Simulation summary

According to HSE06 ΔSCF on r²SCAN+rVV10 geometries, a Br atom (bonded to Al of the surface; accepting an H bond from O) of reacted HBr (split into Br (on Al) and H (on O)) on hydroxyl-covered α-Al₂O₃(11̄02) bearing 4.1 bridging and 4.1 terminal OH per nm² (coverage 0.82 per nm²) (remark: its lab check passed, but had no case like this; other products may be lower) has a Br 3d5/2 core-level binding energy (CLBE, from the surface's pre-adsorption vacuum level, aligned to one measured peak) of 73.70 eV.

According to RPBE ΔSCF on r²SCAN+rVV10 geometries, a Br atom (bonded to 3 Pd of the surface) of reacted HBr (split into Br (on Pd) and H (on Pd)) on clean Pd(111) (coverage 0.95 per nm²) (remark: other products may be lower) has a Br 3d5/2 core-level binding energy (CLBE, Fermi-level reference, aligned to one measured peak) of 68.69 eV.

According to r²SCAN ΔSCF on r²SCAN+rVV10 geometries, a Br atom (in Br2Ti; bonded to Ti; accepting an H bond from O; one of 2 alike) of the adsorbed product of the step O-H* + O-TiBr3* → (O)2TiBr2* + HBr (earlier: TiBr4 binds at O-H and loses Br as HBr) on hydroxylated (001) surface of anatase TiO₂ with 4.7 terminal OH groups per nm² (coverage 0.78 per nm²) (remark: its lab check passed, but had no case like this; the real surface's full reconstruction is left out; the product may have lower forms) has a Br 3d5/2 core-level binding energy (CLBE, from the surface's pre-adsorption vacuum level, aligned to one measured peak) of 74.68 eV.

At the RPBE ΔSCF on r²SCAN+rVV10 geometries level, a Br atom (bonded to 4 Cu of the surface) of reacted HBr (split into Br (on Cu) and H (on Cu)) on bare Cu(100) (coverage 0.99 per nm²) (remark: other products may be lower) shows a Br 3d5/2 core-level binding energy (CLBE, Fermi-level reference, aligned to one measured peak) of 69.25 eV.

According to r²SCAN ΔSCF on r²SCAN+rVV10 geometries, a Br atom (no bond to the surface; accepting 3 H bonds from N, accepting an H bond from O) of reacted HBr (split into Br (with no bond to the surface) and H (on N)) on non-crystalline Si₂N₂O with 1.7 NH₂, 3.4 OH and 3.4 NH terminations per nm² (coverage 0.85 per nm²) (remark: its lab check passed, but had no case like this; one small patch, and a learned potential made the glass; the surface is metastable, as it has a lower form; other products may be lower) has a Br 3d5/2 core-level binding energy (CLBE, from the surface's pre-adsorption vacuum level, aligned to one measured peak) of 72.38 eV.